Simulation summary

Calculations on Sc15IrGe32 in Cm with r²SCAN yield a cell volume per atom of 18.3 Å^3/atom.

Calculations on MnGa7Al24N32 in No. 8 with r²SCAN (remark: the magnetic order is undecided) yield a max. atomic moment of 3.15 μB, a μ0M of 0.07 T and a ferromagnetic stabilization energy relative to the lowest competing magnetic order of 0.0 meV per magnetic atom.

Calculations on Y2HfO5 in Cmcm with evGW0 from r2SCAN yield a minimum direct band gap (evGW0) of 6.73 eV.

Calculations on DyCu5Ga7 in Imm2 with r²SCAN yield an average formation energy E_f for a vacancy set of 0.27 eV.

With r²SCAN, we obtain for CaTi2SnO6 in Pmn21 a density ρ of 4.87 g/cm3, an E_compound − E_competing phases of 95 meV/atom and an atomization energy per atom of 6.07 eV/atom.

Calculations on Ni2Te4I in No. 12 with r2SCAN+rVV10 yield an interlayer sliding barrier of 1.14 meV/Å^2.

With r2SCAN+rVV10, we obtain for the (100) surface plane of rock-salt scandium antimonide in No. 225 an E_vac − EF of 4.33 eV.

With r²SCAN, we obtain for the (10-12) surface plane of ZrBeSi in No. 194 a surface energy of 2.07 J m-2.

Calculations on Ba2Ag2Te3 in No. 12 with SCAN yield a magnetic moment per atom of 0.00 μ_B/atom.

With r2SCAN+rVV10, we obtain for the (13-3) surface of Ga2Te3 in Cc a surface energy of 0.49 J m-2.

With r²SCAN, we obtain for Ti3SnO8 in No. 10 an energy gain upon hole self-trapping of 0.17 eV, a STH level depth of 1.16 eV and a STH level depth on oxygen of 1.16 eV.

With G0W0 from r2SCAN, we obtain for Y2Ge2O7 in P43212 a calculated fundamental band gap from G₀W₀ of 6.70 eV.